GGA-PBEsol run on InAl4PAs4 [R3m], -1.5% uniaxial strain along [0001] (remark: doubtful) finished: average high-frequency dielectric constant = 9.962, isotropically averaged refractive index n(λ → ∞) = 3.156
GGA-PBEsol run on InGa₅P₆ [#156] (remark: doubtful) finished: average high-frequency dielectric constant = 10.54, isotropically averaged refractive index n(λ → ∞) = 3.246
GGA-PBEsol run on Ag₂Au₂SnPbO₄ [#5] (remark: doubtful) finished: average high-frequency dielectric constant = 9.703, isotropically averaged refractive index n(λ → ∞) = 3.115
r2SCAN meta-GGA run on NaPbTlBr₆ [#149] finished: average high-frequency dielectric constant = 3.988, isotropically averaged refractive index n(λ → ∞) = 1.997
AK13 run on AuScS₂ [#166] finished: average high-frequency dielectric constant = 6.325, isotropically averaged refractive index n(λ → ∞) = 2.515
GGA-PBEsol run on Ca₃SrTaNbO₉ [#156] finished: average high-frequency dielectric constant = 3.919, isotropically averaged refractive index n(λ → ∞) = 1.980, extraordinary minus ordinary refractive index = -0.172
DFT-LDA run on K₃HCl₂ [#164] finished: average high-frequency dielectric constant = 2.541, isotropically averaged refractive index n(λ → ∞) = 1.594, extraordinary minus ordinary refractive index = -0.004
EV93 run on Be₄Si₃CN₈ [#5], under uniaxial strain of -1.2% in the [001] direction finished: average high-frequency dielectric constant = 4.433, isotropically averaged refractive index n(λ → ∞) = 2.106